DFT results

At the DD-PBE0 level, diffusion of the O self-interstitial along the (120) twin boundary in monoclinic HfO2 (charge -2) (remark: the same calculation in r2SCAN missed its lab check; no finite-size charge correction) shows a migration barrier (along [001]) of 0.32 eV.